Crystal  System  Method  Remark  Result
free-standing HfO₂ slab (parent phase: polar orthorhombic Pca21, orientation: (101), cation layers: 8)  pristine surfaces, polar along [001], lateral lattice parameters relaxed, initial cell areas, faces identified by the initial polarization  r2SCAN+rVV10  not checked against measurements; the film left that phase as it relaxed, and what it became depends on the search  interlayer spacing between cation layers 7 and 8 (numbered from the positively polarized surface) 1.786 Å
free-standing Hf₀.₅Zr₀.₅O₂ slab (parent phase: polar orthorhombic Pca21, orientation: (110), cation layers: 16)  polar axis: c, ordering: alternate Hf and Zr planes, adsorbates: none  r2SCAN+rVV10  not checked against measurements  d_7,8 (cation layers numbered from the surface, mean of both surfaces) 1.574 Å; d_8,9 (cation layers numbered from the surface, mean of both surfaces) 2.063 Å
8-cation-layer free-standing (111) slab of cubic P4̄3m ZrO₂  bare surfaces, constrained to its original symmetry  r2SCAN+rVV10  not checked against measurements; keeps its phase only while its symmetry is held  cation sublattice layer spacing L7–L8 (L1 at the face with the higher vacuum level E_vac) 2.900 Å